First-principles data

When vacancy-assisted germanium migration in Ti<sub>2</sub>AlN [P6<sub>3</sub>/mmc] (Al-site substitutional–vacancy pair, vacancy also on the Al site) is calculated with optB86b-vdW on r2SCAN geometries (remark: the same calculation in r2SCAN missed its lab check; diffusion in real samples may be far faster), the E<sub>a</sub> for diffusion, equilibrium c<sub>v</sub>, vs. bulk Al is 3.70 eV.
When an O atom (neighbours Ga at 1.82 Å (which has 4 O), In at 2.11 Å (5 O), In at 2.35 Å (5 O); 2.78 Å from the defect) at interstitial H (charge -1; as H on metal; nearest metals Ga at 1.6 Å, Ga at 2.1 Å, In at 3.1 Å, Ga at 3.3 Å and Ga at 3.4 Å) in amorphous indium gallium zinc oxide with an atomic ratio of In:Ga:Zn = 1:4:1 is calculated with LAK ΔSCF on r2SCAN geometries (remark: not checked against measurements; a learned potential made the glass; usually not the lowest form at this charge; includes a lasting rearrangement of the glass; without the cell's charged background, about 0.2 eV higher per unit of positive charge), the core-electron binding energy shift ΔCEBE of O 1s from the O mean in the defect-free film is -0.50 eV.
When the Ge-O pair (Ge on Si's site and O off-centre on a vacant Ni site) in NiSi [Pnma] (MnP type structure, 96-site supercell, 2.95 Å apart, on lattice sites 2.26 Å apart, sharing no host neighbours, O beside 3 Si) is calculated with r2SCAN (remark: not checked against measurements; may include binding to the vacancy beside O), the pair binding energy (positive when binding is favorable) is 0.277 eV.
We ran ωB97M-V/C-PCM//B3LYP-D4 on OH⁻-induced rupture of the Ge–Ge bond in the model germanium cluster GeH(GeH<sub>3</sub>)<sub>2</sub>-GeH<sub>3</sub> in water with N(CH<sub>3</sub>)<sub>4</sub>⁺ present (extra explicit H2O: 3, etchant: 1 mol/L, preassociated, pathway: direct, no adduct) (remark: this method missed its lab check; ωB97M-V's barriers for Ge and SiGe are far above those from measured etch rates) and found that its activation free energy at 25 °C (largest rise from the reactants or any earlier minimum) is 97.2 kJ/mol and its log10 of the Eyring rate constant per bond (s⁻¹) at 25 °C and 1 M preassociated etchant is -4.2.
When the reaction BH2* + H* → BH* + H2(g) (elimination from an adsorbed fragment; the group's H leaves with the other site's H) at two bonded surface atoms (Ge-BH2 and Ge-H) on otherwise H-covered Si(110) (1.25 nm² cell) is calculated with r2SCAN+rVV10 (remark: not checked against measurements), the reaction energy to the separated products is 1.57 eV.
When an interstitial platinum atom in AlN (zero net charge) is calculated with HSE06, the on-site force constant of Pt along the softest direction is 4.5 eV/Å², the on-site force constant of Pt along the intermediate principal axis is 17.7 eV/Å² and the maximum principal value of the onsite force-constant tensor Φ<sub>ii</sub> of the platinum atom is 46.3 eV/Å².
We ran r2SCAN+rVV10 on the reaction N(surface) + 2 H2O(g) → 2 O(surface) + NH3(g) + 1/2 H2(g) on initially clean cubic TaN(100) with 5.2 nm⁻² of N replaced, each by 2 O (0.77 nm² surface cell) (remark: not checked against measurements; a rebuilt layer, which a real surface needn't reach; the slab may be too thin; the starting surface has a lower form) and found that its mean differential reaction energy over the range from zero to this coverage is -3.44 eV and its mean energy change of the reaction on going from 2.6 nm⁻² to this coverage is -3.69 eV.
We ran rev-vdW-DF2 on the elementary step CHCHCHCHCCHCH* → CHCHCCHCCHCH* + H* on the Al/Cu-terminated η2-CuAl(001) surface, with cell axes ordered b < c < a (remark: not checked against measurements) and found that its reaction energy with each species adsorbed separately is -0.01 eV.
When the reaction Ge2H6(g) → Ge2H5* + H* (dissociative adsorption; Ge2H5 goes to the Ge atom and H to the Sn atom) at the two atoms of one dimer (bare Ge and bare Sn) on otherwise H-covered Ge(001)-2×1 (2.56 nm² cell) is calculated with RPBE//r2SCAN+rVV10 (remark: r2SCAN+rVV10 missed its lab check on barriers), the transition-state energy relative to the adsorbed state is 0.91 eV, the saddle-point energy relative to the separated reactants is 1.17 eV, the reverse barrier is 1.78 eV and the ΔE‡_overall, largest rise from any state to a subsequent one is 1.17 eV.
We ran LAK on r2SCAN geometries on an O atom (bonded to 4 Zn; 3.74 Å from the defect) at an O vacancy (charge +2; the missing O was bonded to 1 Ga and 2 Zn; nearest metals Ga at 2.4 Å, Zn at 2.7 Å, Zn at 2.7 Å, Zn at 2.7 Å and Zn at 2.8 Å) in a-GaZnO (Ga:Zn = 1:5) (remark: such values missed their lab check; a learned potential made the glass) and found that its ¹⁷O NMR quadrupolar coupling parameter C_Q is 1.41 MHz.
We ran PBEsol on r2SCAN geometries on Ti-site Zn in amorphous Ti<sub>42</sub>Si<sub>8</sub>N<sub>50</sub> (unweighted average over sites) (remark: not checked against measurements; a learned potential made the glass; other atoms move most in some hops; sites were chosen for an easy hop of the host's atom) and found that its Q − Q<sub>self</sub> for the vacancy hop, with Ti as the self-diffusing atom (barrier difference less binding) is -1.02 eV.
We ran HSE06 on r2SCAN geometries on an O atom (neighbours Ga at 1.83 Å (which has 4 O), Ga at 1.83 Å (3 O), Zn at 1.97 Å (4 O); 2.88 Å from the defect) at an O vacancy (charge +1; the missing O was bonded to 2 Ga and 1 Zn; nearest metals Ga at 1.9 Å, Zn at 2.5 Å, Zn at 2.9 Å, Ga at 3.2 Å and Ga at 3.5 Å) in amorphous Ga-Zn oxide (Ga:Zn = 2:1) (remark: a learned potential made the glass; this form is never the stable one in HSE06) and found that its s-orbital spin population in the atom's PAW sphere is 0.009 electrons and its p component of the local spin magnetization in the PAW sphere is 0.064 electrons.
When one H2O molecule in Y<sub>2</sub>Si<sub>2</sub>O<sub>7</sub> (amorphous) (guest in the most stable position of one cell, its centre 2.35 Å from the nearest atom of the empty glass, nearest guest–host pair H–O at 1.63 Å) is calculated with PBE0-D3(BJ) on r2SCAN+rVV10 geometries (remark: not checked against measurements; a learned potential made the glass; for the intact gas, which may also react with the glass), the incorporation energy E<sub>inc</sub> (free-gas reference, negative means bound) is -0.86 eV.
When TiBr<sub>4</sub>* on H-precovered Al-terminated γ-TiAl(110) (8.8 H per nm²) (surface cell area 1.37 nm²) is calculated with rev-vdW-DF2 (remark: this method missed its lab check on clean surfaces), the chemisorption or physisorption energy (negative if bound) is -2.44 eV and the ΔE<sub>ads</sub> relative to the clean surface (positive = weaker adsorption) is -0.05 eV.
We ran HISS on boron incorporated on the silicon sublattice next to germanium incorporated on the silicon sublattice in low quartz (SiO<sub>2</sub>) (M<sub>tot</sub> = 2 μ_B at q = +1, M<sub>tot</sub> = 1 μ_B at q = 0, metastable state at q = 0) (remark: one vibration describes it poorly; such values missed their lab check) and found that its ħω_eff, charge state q = +1, along the +1/0 configuration coordinate is 77 meV, its Huang–Rhys S of the final charge state 0 after a vertical transition at the geometry of charge state +1 is 54, its ħω_eff, charge state q = 0, along the +1/0 configuration coordinate is 36 meV and its 0 K emission peak width (FWHM) for capture of a CBM electron by the +1 charge state is 0.58 eV.
We ran a collision-limit estimate on CCSD(T)//PBE0-D3(BJ) on the gas-phase reaction Ga(allyl)Me2 → GaMe2 + allyl (remark: not checked against measurements; the program warned about an electronic state) and found that its upper bound on log10(k∞/s⁻¹) at 400 °C is -1.5.
When an O atom (bonded to 1 Si at 1.55 Å; 0.0 Å from the defect's centre; 0.8 Å into the amorphous SiO2 from the interface) at an O dangling bond (backed by one Si) (charge -1; 0.8 Å into the amorphous SiO2 from the interface) in a stack of SiO2 on Si(111) (model 2) is calculated with PBEsol ΔSCF on HSE06 geometries (remark: atoms' shifts narrowly missed their lab check; one small model of the interface), the E<sub>B</sub>(O 1s, with defect) − E<sub>B</sub>(O 1s, same atom without defect) is -4.03 eV, the initial-state part of the defect-induced O 1s BE shift (same atom, with vs. without the defect) is -2.77 eV and the final-state (screening) contribution to the O 1s binding energy shift relative to the same atom in the defect-free structure is -1.26 eV.
We ran r2SCAN+rVV10 on one Cs atom on a free-standing trigonal-prismatic (1H) WS<sub>2</sub> monolayer missing two adjacent S atoms from its upper face (remark: this method missed its lab check) and found that its −ΔE<sub>ads</sub> at the most stable site, relative to the free atom is 2.97 eV, its relative energy of the permeation transition state (reference: isolated atom) is 10.43 eV, its energy change on moving one Cs atom from the bulk to its most stable site is -2.20 eV, its energy change on moving one Cs atom from the bulk to the transition state for crossing the sheet is 11.21 eV, its relative energy of the deepest site (zero: adatom on pristine sheet) is -1.28 eV and its energy change from an adatom on the pristine sheet to the transition state for crossing the sheet is 12.13 eV.
We ran r2SCAN on Hf<sub>0.5</sub>Zr<sub>0.5</sub>O<sub>2</sub>:(Ga,P) in the polar Pca2₁ phase, on 6.25% and 6.25% of cation sites respectively (fully relaxed, single Hf<sub>14</sub>Zr<sub>14</sub>Ga<sub>2</sub>P<sub>2</sub>O<sub>64</sub> SQS) (remark: not checked against measurements) and found that its ε<sub>∞</sub> (mean) is 4.67.
When a Zn atom (bonded to 4 O at 1.93 to 2.01 Å) in amorphous In-Ga-Zn oxide (In:Ga:Zn = 3:1:1) (defect-free, quenched sample 7) is calculated with r2SCAN (remark: such values missed their lab check; a learned potential made the glass), the ⁶⁷Zn quadrupolar coupling constant C_Q is 13.4 MHz and the asymmetry parameter of the nuclear quadrupole interaction is 0.61.
We ran PBE0-D3(BJ) on r2SCAN+rVV10 geometries on the reaction As-Se + NH3 → As-NH2 + H-Se of one molecule with one As-Se bond in amorphous As2Se3 (at one 2.46 Å bond picked for a low transition state, with the attacked As bonded to 3 Se, and the leaving Se to 2 As at an angle of 91° to the bond) (remark: barely checked against measurements; a learned potential made the glass; probably about 0.2 eV too low, to judge by coupled cluster on molecules) and found that its saddle-point energy (isolated molecule + pristine glass taken as zero) is 0.61 eV and its activation energy E<sub>a</sub> from the lowest-energy pre-reaction state at the bond is 0.97 eV.
We ran ωB97X-D3(BJ) on gaseous Hf(NMe2)3(OAc)⁺ (doublet, cation of: (acetato)tris(dimethylamido)hafnium) and found that its shortest centre–ligand Hf–N bond distance is 1.990 Å, its longest center-to-ligand Hf–N distance is 2.260 Å, its shortest centre–ligand Hf–O bond distance is 2.184 Å, its longest center-to-ligand Hf–O distance is 2.190 Å, its N-Hf-N bond angle (min.) is 95 degrees and its largest N–Hf–N bond angle is 116 degrees.
When the reaction of NbI<sub>5</sub> with SiH<sub>4</sub> to form Nb(SiH<sub>3</sub>)I<sub>4</sub> and HI in the gas phase is calculated with ωB97X-D3(BJ), the S(products) − S(reactants) at 298 K and 1 bar is 9.9 J/(mol K).
We ran r2SCAN on S on O's site next to interstitial H in monoclinic HfO2 [P21/c] (on the O site with 3 Hf neighbours at a mean 2.08 Å, net spin 0 μB at charge +1 and 1 μB at charge 0) (remark: one charge is never the lowest (negative U); from an extrapolated curve; such values missed their lab check) and found that its lattice relaxation energy in charge state 0, starting from the relaxed structure of charge state +1 is 0.61 eV and its Huang–Rhys S of the final charge state 0 after a vertical transition at the geometry of charge state +1 is 19.
We ran r2SCAN+rVV10 on the band of the symmetric C-H stretch of CH3 bonded to N (the lower in wavenumber of 2 such; 2 modes per cell) at the reacting site after the step Ge-H* + Hf(NEtMe)4 → Ge-Hf(NEtMe)3* + HNEtMe on Ge(100)-(2×1), with one H on each dimer atom (1.3 nm² cell) (remark: the product may have lower forms) and found that its vibrational wavenumber (harmonic, probing field normal to the surface) is 2902 cm⁻¹ and its band position (harmonic, electric vector parallel to the surface) is 2907 cm⁻¹.
When the reaction N-Zr(NMe2)3* + N2H4 → N-Zr(NMe2)2(NHNH2)* + HNMe2 (co-reactant's ligand exchange; following N-H* + Zr(NMe2)4 → N-Zr(NMe2)3* + HNMe2; the grafted Zr is bonded to one NH and one NH2 of the surface) on β-Si<sub>3</sub>N<sub>4</sub>(0001) surface with 6.0 NH<sub>2</sub>/nm² and 6.0 NH/nm² (1.50 nm² supercell) is calculated with rev-vdW-DF2//r2SCAN+rVV10 (remark: not checked against measurements; includes a rearrangement of the surface), the adsorption energy E<sub>ads</sub> of the reactant (negative = exothermic) is -0.82 eV.
We ran r2SCAN+rVV10 on a free-standing (001) slab of polar orthorhombic (Pca21) Hf<sub>0.5</sub>Zr<sub>0.5</sub>O<sub>2</sub> with 6 cation layers (polar axis c, Hf and Zr in alternate planes, 1×2 cell, with 2 × (OH⁻ added on the positive face and H⁺ added on the negative face), doped with 1 N for O and 1 F for O per 53 Å² cell, dopants in the middle layers) (remark: not checked against measurements) and found that its nitrogen dissolution energy (HF + NH<sub>3</sub> in, H<sub>2</sub>O out) is 1.803 eV per N.
We ran HSE06 (partly with r2SCAN force constants) + T-matrix and Boltzmann transport on Au on C's site in 3C-SiC [F-43m] (charge +1, no free-carrier scattering, 1e20 defects/cm³, 300 K, relaxation-time approximation) (remark: the same calculation in r2SCAN missed its lab check on dopants that give free carriers; the defect's scattering is probably a little low; rough, as its electronic state depends on the k-points; the force constants are rough) and found that its upper cutoff frequency for 50% of the cumulative phonon thermal conductivity is 5.5 THz and its phonon mean free path (MFP) at which cumulative κ reaches 50% of the total is 110 nm.
We ran LDA on layered hexagonal (held flat) AlN with Hf on 6.25% of the cation sites and compensating vacancies on 2.08% of the cation sites (clamped to the wurtzite phase's (0001) plane at -1% biaxial strain, one quasi-random Al44Hf3N48 cell) (remark: not checked against measurements) and found that its total energy relative to the wurtzite-structure film is 396.2 meV per formula unit.
When a Ga atom (with a share of the trapped electrons; neighbours O at 1.87, 1.90 and 1.94 Å; nearest metal Ga at 2.66 Å; 1.6 Å from the defect) at an O vacancy (charge 0; the missing O was bonded to 2 Ga and 1 Zn; nearest metals Ga at 1.5 Å, Ga at 1.6 Å, Zn at 1.9 Å, Ga at 3.5 Å and Zn at 3.5 Å) in amorphous indium gallium zinc oxide with an atomic ratio of In:Ga:Zn = 1:3:2 is calculated with r2SCAN (remark: a learned potential made the glass), the change in s-orbital occupation in the atomic sphere relative to the same atom in the defect-free structure is 0.07.
We ran r2SCAN+rVV10 on a surface N atom (bonded to 3 Ga, and to C of the adsorbate; 0.1 Å below the adsorbate-free surface's top heavy atom) beside intact adsorbed HCOOH on pristine GaN (10-10) facet (surface coverage 1.01 nm⁻²) (remark: at best metastable, as a reacted form is lower) and found that its smallest bond length d(N–Ga) is 1.91 Å, its longest N–Ga bond length is 1.98 Å and its N–C bond length to the adsorbate is 1.51 Å.
When the reaction C6H6* → cyclo[CCHCHCHCHCH]* + H* on Si-terminated tetragonal WSi2(112) precovered with 14.5 Si per nm² (surface cell area 1.24 nm²) is calculated with harmonic transition-state theory on optB88-vdW//rev-vdW-DF2 (remark: the same calculation in rev-vdW-DF2 missed its lab check on clean surfaces' barriers; the search may have missed a lower arrangement of the layer), the log10 of the reaction probability per incident gas molecule at 300 °C is -3.7.